NaCl-type LaP; WC; density of states within about 0.4 eV of the Fermi level 0.159 states/eV per atom
α-CoNaO₂; B3LYP; calculated smallest direct gap 4.245 eV
half-Heusler CoTiSb; DFT-LDA; formation energy -0.79 eV per atom
fcc Rb; GGA-PBEsol; density of states within about 0.2 eV of the Fermi level 0.900 states/eV per atom; mean Fermi velocity 7.181 10⁵ m/s; Drude plasma energy (mean over directions) 3.792 eV; resistivity times mean free path, ρλ (mean over directions) 24.90 10⁻¹⁶ Ω m²; energy relative to the bcc structure -3.66 meV/atom; vs measured: Rb (Im-3m): plasma energy = 3.65 eV (from optical plasma edge, core polarisation neglected)